Calculated properties

[GGA-PBEsol] Al2CrV3C2 (P3m1, #156): density of states within about 0.2 eV of the Fermi level = 0.593 states/eV per atom, shear modulus (Hill average) = 141.4 GPa, Young's modulus (Hill average) = 339.1 GPa, elastic constant C11 = 364.0 GPa, elastic constant C12 = 80.66 GPa, elastic constant C13 = 115.4 GPa
[HSE12s] W2Sc2C3 (P-1, #2), Mo dopant on a W site (MoW), 1-in-10 replacement: density of states within about 0.4 eV of the Fermi level = 0.267 states/eV per atom